First-principles data

RbGaPH (space group P3m1, no. 156) | GGA-PBEsol | B0: 39 GPa
Fe2Co3Ni2 (space group C2/m) | GGA-PBEsol | B0: 227 GPa
MoCo3Si2Ge2 (space group P1, no. 1) | PET-OMat-S (machine-learned potential) | B0: 163 GPa
Mg2CdZnO4 (space group Cm, no. 8) | MACE-MPA-0 (machine-learned potential) | B0: 102 GPa
Al2B6N5P3 (space group P3m1, no. 156) | PET-OMat-S (machine-learned potential) | B0: 200 GPa
Mg2Ti4CN (space group P-3m1) | GGA-PBEsol | B0: 107 GPa
Sc2VAsO8 (space group I-4m2, no. 119) | GGA-PBEsol | B0: 158 GPa
ordered Sn0.6Si0.4 (space group Imma, no. 74) | GGA-PBEsol | B0: 55 GPa
PdRuF6 (space group R-3) | GGA-PBEsol | B0: 36 GPa
Ba6SnGeO2 (space group Fm-3m, no. 225) | r²SCAN | B0: 41 GPa
Al3BAs2P2 (space group Cm, no. 8) | PET-MAD-S 1.6 (machine-learned potential) | B0: 84 GPa
NbRh5 (space group Cmmm, no. 65) | PET-OMAD-S (machine-learned potential) | B0: 268 GPa
In8Ge2Sb4SeS (space group Amm2, no. 38) | PET-OMat-S (machine-learned potential) | B0: 40 GPa
Rh3NiZn4 (space group P4/mmm, no. 123) | HSE | B0: 175 GPa
LaPd2Ga (space group P63/mmc, no. 194) | GGA-PBEsol | B0: 97 GPa
Co3Cu3Ni2 (space group P2/m, no. 10) | EAM (force field) | B0: 159 GPa
CoTi2Si2 (space group P4/mbm, no. 127) | PET-OMat-S (machine-learned potential) | B0: 163 GPa
LaMn2GeSi (space group I4mm, no. 107) | r²SCAN (remark: doubtful) | B0: 70 GPa
Sr2AuN (space group P21/m, no. 11) | PET-OMat-S (machine-learned potential) | B0: 44 GPa
ordered Cd0.25Hg0.75Te (space group I-42m, no. 121) | PET-MAD-S 1.6 (machine-learned potential) | B0: 38 GPa
Rb2Ag2CdHgSe4 (space group C222, no. 21) | PET-MAD-S 1.6 (machine-learned potential) | B0: 25 GPa
Ba2F5 (space group Ibam, no. 72) | HSE | B0: 57 GPa
PdTl2Cl6 (space group Fm-3m) | optB88-vdW | B0: 23 GPa
Ta2Mo (space group P-3m1) | EAM (force field) | B0: 208 GPa
KNaCdSnS4 (space group I-4, no. 82) | GGA-PBEsol | B0: 26 GPa
CsK5H4F2 (space group C2/m, no. 12) | GGA-PBEsol | B0: 18 GPa
Mg2Ir2Al (space group Immm, no. 71) | PET-MAD-S 1.6 (machine-learned potential) | B0: 112 GPa
RhNiGe (space group F-43m, no. 216) | HSE | B0: 188 GPa
Mg2ZnCd3Se4Te2 (space group Cm) | MACE-MPA-0 (machine-learned potential) | B0: 41 GPa
InSnGaTe3 (space group Fmm2) | GGA-PBEsol | B0: 48 GPa
Cs2HgClBr3 (space group Immm, no. 71) | GGA-PBEsol | B0: 16 GPa
La4PoTe3 (space group Pm-3m) | r²SCAN | B0: 56 GPa